When Co_Si in 3C-SiC (space group F-43m) (defects of charge +1, ignoring scattering from mobile carriers) is calculated with r2SCAN + T-matrix and Boltzmann transport (remark: this method missed its lab check on dopants that give free carriers; the defect's scattering is probably a little low; may not be converged in the phonon mesh), the lattice thermal conductivity at 300 K (1e17 defects/cm³) is 504 W/(m K), the lattice thermal conductivity at 300 K (1e18 defects/cm³) is 495 W/(m K), the lattice thermal conductivity at 300 K (1e19 defects/cm³) is 434 W/(m K), the lattice thermal conductivity at 300 K (1e20 defects/cm³) is 275 W/(m K) and the lattice thermal conductivity at 300 K (1e21 defects/cm³) is 131 W/(m K).